Simulation summary

Task: estimate the r²SCAN0 result for beta-lithium phosphate.
Answer: calculated band gap 9.08 eV
As measured, Li3PO4 (γ, Pnma) has a band gap of 8.0 eV (single crystal).

Task: estimate the r²SCAN result for TiGe2O6 (C2).
Answer: calculated smallest direct gap 4.689 eV

Task: estimate the GGA-PBE result for InGaAlSb2As (Pm) (remark: doubtful: it includes the strain energy of another functional's geometry).
Answer: formation energy -0.17 eV per atom

Q: What does r²SCAN give for ReGe2 (rhenium germanide) (C2/m)?
A: The volume is 16.1 Å³ per atom.

Q: What does revPBE give for Cr2CO(11-20) surface (P-6m2) (slab thickness = 8.2 Å) (remark: doubtful)?
A: The density of states within about 0.2 eV of the Fermi level is 0.820 states/eV per atom.

Task: estimate the HSE result for F substituting for O (site 1 of 6) in La3YO6 (Pm) (16.7% F).
Answer: calculated widest gap near the Fermi level 4.166 eV, calculated gap between filled and empty levels 0.525 eV, net spin moment of the cell 1 μB and largest spin moment on one atom 0.203 μB

Task: estimate the PET-OMAD-S (machine-learned potential) result for Pb5S3Se2(11-20) surface (R-3m) (slab thickness = 6.3 Å).
Answer: surface energy 0.62 J/m²

Task: estimate the RPBE result for a neutral Hf-on-Zr antisite in Hf2ZrCN2 (P3m1) (24-atom cell).
Answer: density of states within about 0.4 eV of the Fermi level 0.279 states/eV per atom

Q: What does rSCAN give for a (110)-oriented surface of TaVRu2 intermetallic (P4/mmm) (slab thickness = 6.2 Å)?
A: The work function is 4.79 eV.

Task: estimate the GGA-PBEsol result for a (010)-oriented surface of MgCdZn2O4 (magnesium cadmium zinc oxide) (Amm2) (slab thickness = 3.9 Å).
Answer: surface energy 2.66 J/m²

Q: What does SevenNet-0 (machine-learned potential) give for Al5In3O12 (aluminum indium oxide) (P1)?
A: The shear modulus (Hill average) is 87.10 GPa, the Young's modulus (Hill average) is 224.3 GPa, the highest zone-centre vibration of the computed cell is 688.9 cm⁻¹, the energy of mixing from In2O3 and Al2O3 in the Pbcn structure is 37.63 meV/atom, the Poisson's ratio (Hill average) is 0.288 and the longitudinal speed of sound in a polycrystal is 7.184 km/s.

Task: estimate the PET-MAD-S 1.6 (machine-learned potential) result for a 2D sheet of Bi2ScIn3Sb2Te12.
Answer: formation energy -0.42 eV per atom

Task: estimate the GGA-PBE result for GeSi3C4 (Cm).
Answer: lattice constant a 9.890 Å, lattice constant b 2.863 Å, lattice constant c 6.686 Å, density 3.739 g/cm³, mean distance to the nearest neighbour 1.805 Å and β of the conventional cell 106.0 °

Q: What does GGA-PBE give for MoSi2-type AlAu2?
A: The density of states within about 0.2 eV of the Fermi level is 0.234 states/eV per atom and the mean Fermi velocity is 11.67 10⁵ m/s.

Task: estimate the RPBE result for a neutral O vacancy (site 5 of 8) in ZrTi3O8 (Cm) (36-atom cell) (remark: doubtful: the moment doesn't fit the electron count, so bands are partly filled on this k-mesh).
Answer: net spin moment of the cell 0.667 μB and largest spin moment on one atom 0.182 μB

Task: estimate the PET-OMat-S+D3(BJ) (machine-learned potential) result for GaIn3Sb3As (Aem2).
Answer: bulk modulus 46 GPa